Calculated properties

[r2SCAN+rVV10] Ag1 Rh1 Y2 (space group P4/mmm): D_calc = 7.48 g/cm^3, decomposition energy (negative if stable) = 3 meV atom⁻¹, cohesive energy per atom = 5.01 eV atom⁻¹, N(E_F) = 0.58 per eV per atom
[r2SCAN, for the best-conducting or the mean polarisation] Al4 Sc5 (space group P63/mcm) (remark: above a zero of ε1 at 2.28 eV that is too damped to count): lowest plasmon energy (best-conducting or mean polarization) = 14.25 eV
[r2SCAN+rVV10] Ga1 Hf1 Zn2 (space group P4/mmm): net magnetization = 0.00 μ_B/atom
[HSE06] Ag1 Te1 Y2 (space group Cmcm): net magnetization = 0.00 μ_B/atom
[Boltzmann equation in the hybrid HSE06] Se1 Sn1 Y2 (space group I41/amd): coherence fraction κ_C/κ_L at 300 K (HSE06, BTE) = 2.46 %, average phonon linewidth as a percentage of frequency at 300 K from a BTE calculation at the HSE06 level = 0.79 %
[r2SCAN+rVV10] Bi2 Ir1 (space group P21/c): net magnetization = 0.00 μ_B/atom
[HSE06] Ag1 Al1 Cd1 Te3 (space group Cm): calculated smallest direct band-gap energy E_g,dir = 1.30 eV, bandgap calculated with spin–orbit coupling (SOC) = 1.17 eV
[r²SCAN] Hf2 Pd1 (space group I4/mmm): D_calc = 13.32 g/cm^3, decomposition energy (negative if stable) = -48 meV atom⁻¹, N(E_F) = 0.58 per eV per atom